Computed values

Task: estimate the GGA-PBEsol result for TiTaSiGe (space group Pmmm) (-4.5% biaxial strain in the (001) plane, other dimensions held).
Answer: energy difference ΔE with respect to the unstrained lattice 73.15 meV atom⁻¹ and average in-plane stress (tensile positive) -18.04 GPa

Q: What does PET-OMat-S (machine-learned potential) give for a 2D sheet of NbWS₄ (+1.5% in-plane biaxial strain)?
A: The energy difference ΔE with respect to the unstrained lattice is 6.592 meV atom⁻¹ and the average in-plane stress (tensile positive) is 2.199 N/m.

Task: estimate the vdW-DF-C09 result for Hf2ZrSnO8 (space group P1) (+2.4% uniaxial strain along [001]).
Answer: energy difference ΔE with respect to the unstrained lattice 4.641 meV atom⁻¹ and applied uniaxial stress (σ > 0 for tension) 5.174 GPa

Task: estimate the GGA-PBE result for SnGeSi₂O₈ (space group P1) (uniaxial strain ∥ [001]: +1.6%, transverse dimensions constant).
Answer: energy difference ΔE with respect to the unstrained lattice 1.332 meV atom⁻¹ and applied uniaxial stress (σ > 0 for tension) 1.859 GPa

Task: estimate the SevenNet-l3i5 (machine-learned potential) result for Cs (space group Im-3m) (-3% biaxial strain in the (111) plane) (remark: doubtful: the result may have an error that comes from the set-up or the analysis).
Answer: energy difference ΔE with respect to the unstrained lattice 0.000 meV atom⁻¹ and average in-plane stress (tensile positive) 0.000 GPa

Q: What does SevenNet-0 (machine-learned potential) give for RuCo₂NiSi₈ (space group C2/m) ((010) plane strained biaxially by -1%)?
A: The energy difference ΔE with respect to the unstrained lattice is 0.666 meV atom⁻¹ and the average in-plane stress (tensile positive) is -0.824 GPa.

Task: estimate the r²SCAN+D3(BJ) result for paraelectric antimony sulphoiodide (space group Pnma) (under uniaxial strain of +2.4% in the [010] direction).
Answer: energy difference ΔE with respect to the unstrained lattice 2.858 meV atom⁻¹ and applied uniaxial stress (σ > 0 for tension) 1.264 GPa

Task: estimate the MACE-MPA-0 (machine-learned potential) result for a 2D sheet of GeSb₂SeTe₃ (uniaxially strained in-plane by +1.2%, normal to a shortest lattice vector).
Answer: energy difference ΔE with respect to the unstrained lattice 0.521 meV atom⁻¹ and σ2D (uniaxial, tensile positive) 0.626 N/m